* GaCu2NiSc4 (R-3m, rhombohedral): DFT (r2SCAN) Im ε_inter at ħω = 0.5 eV 58, Im ε_inter at ħω = 0.75 eV 29, Im ε_inter at ħω = 1 eV 16, Im ε_inter at ħω = 1.25 eV 11, Im ε_inter at ħω = 1.5 eV 8.8, Im ε_inter at ħω = 2 eV 10
* AgTe2Se (I4/mmm, tetragonal): r²SCAN+rVV10 Im ε_inter at ħω = 0.5 eV 131, Im ε_inter at ħω = 0.75 eV 73, Im ε_inter at ħω = 1 eV 35, Im ε_inter at ħω = 1.25 eV 17, Im ε_inter at ħω = 1.5 eV 9.1, Im ε_inter at ħω = 2 eV 4.4
* In2MgLa (Fm-3m, cubic): DFT (r2SCAN) Im ε_inter at ħω = 3 eV 14, Im ε_inter at ħω = 5 eV 3.7
* MnTi5 (P4/mmm, tetragonal): DFT (r2SCAN) Im ε_inter at ħω = 0.5 eV 100, Im ε_inter at ħω = 0.75 eV 58, Im ε_inter at ħω = 1 eV 39, Im ε_inter at ħω = 1.25 eV 27, Im ε_inter at ħω = 1.5 eV 21, Im ε_inter at ħω = 2 eV 20
* Zr2RhPt3Si4 (P-4m2): DFT (r2SCAN) Im ε_inter at ħω = 3 eV 17, Im ε_inter at ħω = 5 eV 8.5
* Ca2Rh2Al (Immm): DFT (r2SCAN) Im ε_inter at ħω = 0.5 eV 21, Im ε_inter at ħω = 0.75 eV 14, Im ε_inter at ħω = 1 eV 13, Im ε_inter at ħω = 1.25 eV 19, Im ε_inter at ħω = 1.5 eV 11, Im ε_inter at ħω = 2 eV 12
* Zr2ZnN (Cmcm): DFT (r2SCAN) Im ε_inter at ħω = 3 eV 11, Im ε_inter at ħω = 5 eV 8.1
* Pd4La2GeP3 (P4mm, tetragonal): DFT (r2SCAN) Im ε_inter at ħω = 0.5 eV 31, Im ε_inter at ħω = 0.75 eV 21, Im ε_inter at ħω = 1 eV 14, Im ε_inter at ħω = 1.25 eV 17, Im ε_inter at ħω = 1.5 eV 18, Im ε_inter at ħω = 2 eV 12
* Nb4SrO6 (P4/mmm, tetragonal): DFT (r2SCAN) Im ε_inter at ħω = 3 eV 6.9, Im ε_inter at ħω = 5 eV 5.3
* CoCu3S4 (I-42m, tetragonal): DFT (r2SCAN) Im ε_inter at ħω = 0.5 eV 39, Im ε_inter at ħω = 0.75 eV 11, Im ε_inter at ħω = 1 eV 5.3, Im ε_inter at ħω = 1.25 eV 6.9, Im ε_inter at ħω = 1.5 eV 11, Im ε_inter at ħω = 2 eV 8.4
* RuV3Nb2 (R-3m, rhombohedral): DFT (r2SCAN) Im ε_inter at ħω = 0.5 eV 55, Im ε_inter at ħω = 0.75 eV 46, Im ε_inter at ħω = 1 eV 41, Im ε_inter at ħω = 1.25 eV 37, Im ε_inter at ħω = 1.5 eV 42, Im ε_inter at ħω = 2 eV 40
* Al3AgCa3Ge2 (P-62m, hexagonal): DFT (r2SCAN) Im ε_inter at ħω = 0.5 eV 7.5, Im ε_inter at ħω = 0.75 eV 10, Im ε_inter at ħω = 1 eV 18, Im ε_inter at ħω = 1.25 eV 38, Im ε_inter at ħω = 1.5 eV 31, Im ε_inter at ħω = 2 eV 31